According to harmonic transition-state theory on rev-vdW-DF2, the surface reaction cyclo[CCCH2CHCHCHCHCH](ads) → cyclo[CCCH2CHCHCCHCH](ads) + H(ads) on IrAl(110) with mixed Al/Ir termination (remark: this method missed its lab check on barriers) has a log10(k_1/s⁻¹), forward step, T = 200 °C of 0.4, a log10(k_1/s⁻¹), forward step, T = 300 °C of 2.7, a log10(k_1/s⁻¹), forward step, T = 400 °C of 4.3 and a log10 of the reverse rate constant in s⁻¹ at 300 °C, per site at unit coverages of 3.0. At the harmonic transition-state theory on optB88-vdW//rev-vdW-DF2 level, MoO2Br2* → MoOBr2* + O* on the Si-terminated Mo3Si(110) surface (remark: the same calculation in rev-vdW-DF2 missed its lab check on barriers; it probably has a faster way to split) shows a log10(k_1/s⁻¹), forward step, T = 200 °C of 5.4, a log10(k_1/s⁻¹), forward step, T = 300 °C of 6.8, a log10(k_1/s⁻¹), forward step, T = 400 °C of 7.8, a log10 of the reverse rate constant in s⁻¹ at 300 °C, per site at unit coverages of 6.9 and a log10 of the reaction probability per gas-surface collision at 300 °C of 0.0. According to harmonic transition-state theory on optB88-vdW//rev-vdW-DF2, the reaction SiCl2SiCl3* → SiCl3* + SiCl2* on Co/Si-terminated CoSi2(110) (remark: the same calculation in rev-vdW-DF2 missed its lab check on barriers) has a log10(k_1/s⁻¹), forward step, T = 200 °C of 5.5, a log10(k_1/s⁻¹), forward step, T = 300 °C of 6.7, a log10(k_1/s⁻¹), forward step, T = 400 °C of 7.6 and a log10 of the reverse rate constant in s⁻¹ at 300 °C, per site at unit coverages of 3.4. According to harmonic transition-state theory on RPBE//rev-vdW-DF2, Si(CH3)2(OC(CH3)(CHC(CH3)(O)))* → acac* + Si(CH3)2* on Ru(0001) (acac: acetylacetonate) has a log10(k_1/s⁻¹), forward step, T = 200 °C of 8.6, a log10(k_1/s⁻¹), forward step, T = 300 °C of 9.4, a log10(k_1/s⁻¹), forward step, T = 400 °C of 10.0 and a log10 of the reverse rate constant in s⁻¹ at 300 °C, per site at unit coverages of 7.5.